With RPBE, we obtain for the Be_Al defect in B2 ruthenium monoaluminide (remark: not checked against measurements) a principal value of the isotropic elastic dipole tensor, P (positive = expansive) of -5.8 eV. With HSE06 hybrid DFT, we obtain for the Ni_Si defect in beta-carborundum (in its lowest form at each charge) (remark: not checked against measurements) a triply degenerate eigenvalue of the elastic dipole tensor (q = -1, E_F = E_v, > 0 for dilatation of the crystal) of 4.4 eV. With r2SCAN meta-GGA, we obtain for the P_Rh defect in metallic rhodium (remark: the same calculation in PBEsol missed its lab check) a principal value of the isotropic elastic dipole tensor, P (positive = expansive) of -3.1 eV. Calculations on Al on As's site in zinc-blende AlAs (space group F-43m) (in its lowest form at each charge) with r2SCAN meta-GGA (remark: not checked against measurements) yield a triply degenerate eigenvalue of the elastic dipole tensor (q = +1, E_F = E_v, > 0 for dilatation of the crystal) of 5.1 eV.